* Sc4NSe3 (Cmmm): r2SCAN (remark: metallic, and in good metals electrons carry most of the heat) κe (Wiedemann–Franz, 300 K) 11 W/mK, ratio of bulk modulus to shear modulus 1.53, longitudinal acoustic velocity 6.22 km/s, transverse elastic wave velocity vt 3.68 km/s, mean sound velocity vm 4.08 km/s, T_Debye 462 K, amorphous limit of the lattice thermal conductivity 1.1 W/mK
* LaAg2Al2 (I4/mmm): r2SCAN (remark: metallic, and in good metals electrons carry most of the heat) κe (Wiedemann–Franz, 300 K) 40 W/mK, ratio of bulk modulus to shear modulus 2.44, longitudinal acoustic velocity 4.45 km/s, transverse elastic wave velocity vt 2.29 km/s, mean sound velocity vm 2.57 km/s, T_Debye 275 K, amorphous limit of the lattice thermal conductivity 0.65 W/mK
* V₃PdCu (I4mm, No. 107): r2SCAN (remark: metallic, and in good metals electrons carry most of the heat) κe (Wiedemann–Franz, 300 K) 19 W/mK, ratio of bulk modulus to shear modulus 2.83, longitudinal acoustic velocity 5.42 km/s, transverse elastic wave velocity vt 2.66 km/s, mean sound velocity vm 2.98 km/s, T_Debye 374 K, amorphous limit of the lattice thermal conductivity 1.1 W/mK
* Ag₂Au₈In (C2/m, No. 12): r2SCAN (remark: metallic, and in good metals electrons carry most of the heat) κe (Wiedemann–Franz, 300 K) 96 W/mK, ratio of bulk modulus to shear modulus 5.62, longitudinal acoustic velocity 3.14 km/s, transverse elastic wave velocity vt 1.19 km/s, mean sound velocity vm 1.35 km/s, T_Debye 152 K, amorphous limit of the lattice thermal conductivity 0.44 W/mK
* Ti₄GeC₃ MAX phase: r2SCAN (remark: metallic, and in good metals electrons carry most of the heat) κe (Wiedemann–Franz, 300 K) 36 W/mK, ratio of bulk modulus to shear modulus 1.32, longitudinal acoustic velocity 8.73 km/s, transverse elastic wave velocity vt 5.36 km/s, mean sound velocity vm 5.92 km/s, T_Debye 775 K, amorphous limit of the lattice thermal conductivity 2.1 W/mK
* NiRu₂Al₃ (Cmmm, No. 65): r2SCAN (remark: metallic, and in good metals electrons carry most of the heat) κe (Wiedemann–Franz, 300 K) 150 W/mK, ratio of bulk modulus to shear modulus 1.61, longitudinal acoustic velocity 7.12 km/s, transverse elastic wave velocity vt 4.15 km/s, mean sound velocity vm 4.60 km/s, T_Debye 586 K, amorphous limit of the lattice thermal conductivity 1.6 W/mK
* Ca₂Zn₃ (Immm, No. 71): r2SCAN (remark: metallic, and in good metals electrons carry most of the heat) κe (Wiedemann–Franz, 300 K) 39 W/mK, ratio of bulk modulus to shear modulus 1.67, longitudinal acoustic velocity 4.43 km/s, transverse elastic wave velocity vt 2.55 km/s, mean sound velocity vm 2.83 km/s, T_Debye 299 K, amorphous limit of the lattice thermal conductivity 0.67 W/mK
* TaNbPd₄ (Pmmm, No. 47): r2SCAN (remark: metallic, and in good metals electrons carry most of the heat) κe (Wiedemann–Franz, 300 K) 48 W/mK, ratio of bulk modulus to shear modulus 2.77, longitudinal acoustic velocity 5.08 km/s, transverse elastic wave velocity vt 2.51 km/s, mean sound velocity vm 2.82 km/s, T_Debye 336 K, amorphous limit of the lattice thermal conductivity 0.90 W/mK
* SrZrPt2Zn2 (P-3m1): r2SCAN (remark: metallic, and in good metals electrons carry most of the heat) κe (Wiedemann–Franz, 300 K) 20 W/mK, ratio of bulk modulus to shear modulus 3.42, longitudinal acoustic velocity 3.58 km/s, transverse elastic wave velocity vt 1.64 km/s, mean sound velocity vm 1.85 km/s, T_Debye 200 K, amorphous limit of the lattice thermal conductivity 0.51 W/mK
* SrMgAg₂Zn₂ (P-3m1, No. 164): r2SCAN (remark: metallic, and in good metals electrons carry most of the heat) κe (Wiedemann–Franz, 300 K) 70 W/mK, ratio of bulk modulus to shear modulus 2.28, longitudinal acoustic velocity 3.81 km/s, transverse elastic wave velocity vt 2.00 km/s, mean sound velocity vm 2.24 km/s, T_Debye 239 K, amorphous limit of the lattice thermal conductivity 0.56 W/mK
* Ta₄C₃ (R3m, No. 160): r2SCAN (remark: metallic, and in good metals electrons carry most of the heat) κe (Wiedemann–Franz, 300 K) 11 W/mK, ratio of bulk modulus to shear modulus 1.72, longitudinal acoustic velocity 6.02 km/s, transverse elastic wave velocity vt 3.45 km/s, mean sound velocity vm 3.83 km/s, T_Debye 494 K, amorphous limit of the lattice thermal conductivity 1.3 W/mK
* TaNb₂W₅ (I4/mmm, No. 139): r2SCAN (remark: metallic, and in good metals electrons carry most of the heat) κe (Wiedemann–Franz, 300 K) 180 W/mK, ratio of bulk modulus to shear modulus 2.58, longitudinal acoustic velocity 5.01 km/s, transverse elastic wave velocity vt 2.53 km/s, mean sound velocity vm 2.83 km/s, T_Debye 331 K, amorphous limit of the lattice thermal conductivity 0.86 W/mK